Computed values

We ran RPBE//r2SCAN+rVV10 on the etch step (*Ge)2(*GeH)SiH + Cl2(g) → (*Ge)2SiHCl + *GeHCl (Cl2 breaking the Si-Ge dimer bond) on Si$_{0.5}$Ge$_{0.5}$(100)-(2×1), with one H on each dimer atom (at a site where one Si atom starts bonded to H at 1.49, Ge at 2.38, Ge at 2.39, Ge at 2.44 Å, 1.22 nm² cell) (remark: r2SCAN+rVV10 missed its lab check on barriers; a lower path may exist; one random arrangement of the alloy) and found that its activation energy from the adsorbed state is 0.34 eV, its transition-state energy relative to the separated reactants is 0.44 eV, its activation energy of the reverse reaction is 2.78 eV and its E$_{a}$,overall (largest rise from any state to a later one) is 0.44 eV. When the reaction BH3(g) + H* → BH2* + H2(g) (exchange with a surface group; the two bonds swap partners) at a surface Si atom on Si(001)-(2×1)-H surface with the in-plane lattice strained +3.0% from its unstrained value (2.51 nm² cell) is calculated with HSE06-D3(BJ)//r2SCAN+rVV10 (remark: not checked against measurements; a higher saddle may lie on the way; the saddle covers only a later part of the step), the activation energy from the adsorbed state is 0.81 eV, the transition-state energy relative to the separated reactants is -0.12 eV, the backward barrier from the adsorbed products is 0.08 eV and the overall reaction barrier, maximum energy rise from any state to a subsequent state, including product desorption is 0.81 eV. When the reaction N-H* + MgCp2 → N-Mg(C5H5)* + CpH (first ligand exchange) on NH$_{2}$/NH-terminated β-Si$_{3}$N$_{4}$(0001) (6.0 NH$_{2}$ nm⁻², 6.0 NH nm⁻²) (1.50 nm² cell) is calculated with ωB97M-V//r2SCAN+rVV10 (remark: r2SCAN+rVV10 missed its lab check on barriers; a higher saddle may lie on the way), the activation energy from the adsorbed state is 1.53 eV, the transition-state energy relative to the separated reactants is 0.73 eV and the backward barrier from the adsorbed products is 0.44 eV. When the reaction SiH4(g) + H* → SiH3* + H2(g) (exchange with a surface group; the molecule's H atom bonds to the surface group's H atom, and the rest of the molecule stays on the surface) at a surface P atom on H-covered InP(001)-2×2 (one H on each dimer, 1.39 nm² cell) is calculated with r2SCAN+rVV10 (remark: not checked against measurements), the activation energy from the adsorbed state is 1.53 eV, the transition-state energy relative to the separated reactants is 1.24 eV, the backward barrier from the adsorbed products is 0.96 eV and the overall reaction barrier, maximum energy rise from any state to a subsequent state, including product desorption is 1.53 eV. When the reaction C4H12NOSi* + H* → C4H13NOSi at a full inhibitor layer of bis(dimethylamino)dimethylsilane (bound by SiMe2(NMe2)2 + H* → SiC4H12N* + C2H7N; 1.4 per nm²) on Cu2O(100) with 5.6 bridging OH per nm² (a model of copper's native oxide) (1.43 nm² cell) is calculated with rev-vdW-DF2//r2SCAN+rVV10 (remark: r2SCAN+rVV10 missed its lab check on layers' densities and losses; a higher saddle may lie on the way; the saddle may be that of another motion), the E$_{a}$ is 1.99 eV. When the reaction AlMe3 → AlMe2* + Me* (dissociative adsorption) on bare monoclinic HfO2(-111) (1.31 nm² cell) is calculated with rev-vdW-DF2//r2SCAN+rVV10 (remark: r2SCAN+rVV10 missed its lab check on barriers), the activation energy from the adsorbed state is 0.56 eV, the transition-state energy relative to the separated reactants is -1.49 eV and the activation barrier for the reverse reaction is 0.28 eV. When the reaction SiMe3Cl → SiC3H9* + Cl* (SiMe3Cl = chlorotrimethylsilane) on amorphous Al2O3 with 7.2 OH per nm² (1.11 nm² cell) is calculated with optB88-vdW//r2SCAN+rVV10 (remark: r2SCAN+rVV10 missed its lab check on barriers; one patch of a glass that a learned potential made; the slab has a lower form), the activation barrier from the adsorbed state is 0.79 eV and the transition-state energy relative to the separated reactants is -0.06 eV. We ran r2SCAN+rVV10 on the etch step (*O)2Si(OH)2 + H2O(g) + H2O(g) → (*O)Si(OH)3 + *OH + H2O(g) (H2O breaking the Si-O back bond, with a second H2O as the proton's relay; once the site has reacted with 1 H2O) on amorphous SiO2 with 4.1 OH per nm² (at the Si that starts bonded to O at 1.61, O at 1.63, O at 1.63 and O at 1.63 Å, whose 1.63 Å bond breaks, 1.45 nm² cell) (remark: this method missed its lab check on barriers; a barrierless path may exist; one patch of a glass that a learned potential made; one site of one small amorphous model; the surface is metastable, as it has a lower form) and found that its activation energy from the adsorbed state is 1.38 eV, its transition-state energy relative to the separated reactants is -0.07 eV and its backward barrier from the surface-bound products is 0.85 eV. We ran rev-vdW-DF2//r2SCAN+rVV10 on the reaction H2 → H* + H* on adsorbate-free (111) surface of CoSi$_{2}$ whose outermost trilayer is Si-Co-Si (1.10 nm² cell) (remark: r2SCAN+rVV10 missed its lab check on barriers) and found that its activation barrier from the adsorbed state is 0.48 eV and its transition-state energy relative to the separated reactants is 0.41 eV. We ran r2SCAN+rVV10 on the reaction Ge-S + H2O → Ge-OH + H-S of one molecule with one Ge-S bond in amorphous GeS2 (at one 2.23 Å bond picked as typical, with the attacked Ge bonded to 4 S, and the leaving S to 2 Ge at an angle of 109° to the bond) (remark: barely checked against measurements; a learned potential made the glass; other bonds change too; probably about 0.2 eV too low, to judge by coupled cluster on molecules; includes the molecule's move from another atom, where it may react more easily) and found that its barrier height from the molecule's lowest-energy configuration adjacent to the bond is 1.04 eV. When the reaction Cl* + H* → HCl(g) (recombinative desorption) at neighbouring atoms of two dimers in one row (Ge-Cl and Ge-H) on otherwise H-terminated Ge(001)-(2×1) with one Sn atom as the dimer partner of the first atom (2.56 nm² cell) is calculated with HSE06-D3(BJ)//r2SCAN+rVV10 (remark: r2SCAN+rVV10 missed its lab check on barriers; no saddle was found), the E$_{a}$ is 2.28 eV. We ran r2SCAN+rVV10 on the reaction Hf(NMe2)4 → Hf(NMe2)3* + NMe2* (Hf(NMe2)4 = tetrakis(dimethylamido)hafnium) at a full inhibitor layer of acetic acid (bound by AcOH + OH* → C2H3O2* + H2O; 4.1 per nm²) on amorphous MoO3 with 4.1 OH per nm² (a model of molybdenum's native oxide) (1.46 nm² cell) (remark: not checked against measurements; a lower path may exist; from a constrained structure, not a true saddle; includes a rearrangement of the surface; one patch of a glass that a learned potential made; other bonds change too; the reference layer relaxed to a lower form) and found that its activation barrier from the adsorbed state is 0.54 eV. When the reaction [C4H3N]H* + MoCl5 → [C4H3N]MoCl4* + HCl at a full inhibitor layer of pyrrole (bound by pyrrole → C4H4N* + ½ H2; 4.7 per nm²) on bare W(110) slab (1.48 nm² cell) is calculated with optB88-vdW//r2SCAN+rVV10 (remark: not checked against measurements; from a constrained structure, not a true saddle; the adsorbed precursor is ionized, so this holds only at about one per cell), the activation barrier from the adsorbed state is 1.37 eV. When the reaction SiH3* → SiH2* + H* (decomposition of an adsorbed fragment; the group's H moves to a surface C atom that is bonded to its site) at two bonded surface atoms (Si-SiH3 and bare C) on otherwise H-covered 4H-SiC(11-20) (1.07 nm² cell) is calculated with rev-vdW-DF2//r2SCAN+rVV10 (remark: r2SCAN+rVV10 missed its lab check on barriers), the E$_{a}$ is 1.09 eV and the activation energy of the reverse reaction is 1.65 eV. We ran optB88-vdW//r2SCAN+rVV10 on the reaction O-H* + Ru(tmm)(CO)3 → O-Ru(CO)3(tmm·H)* (Ru(tmm)(CO)3 = tricarbonyl(trimethylenemethane)ruthenium) on amorphous Ta$_{2}$O$_{5}$ with 4.7 OH/nm² (1.27 nm² cell) (remark: r2SCAN+rVV10 missed its lab check on barriers; a lower path may exist; one patch of a glass that a learned potential made; the slab has a lower form) and found that its activation barrier from the adsorbed state is 1.13 eV and its transition-state energy relative to the separated reactants is 0.06 eV. When the reaction [C4H9O3P]H* + MoCl5 → [C4H9O3P]MoCl4* + HCl at a full inhibitor layer of butylphosphonic acid (bound by BuPO3H2 → PC4H10O3* + ½ H2; 5.6 per nm²) on clean TiN(100) (1.78 nm² cell) is calculated with rev-vdW-DF2//r2SCAN+rVV10 (remark: not checked against measurements; from a constrained structure, not a true saddle; the adsorbed precursor is ionized, so this holds only at about one per cell), the activation barrier from the adsorbed state is 6.38 eV.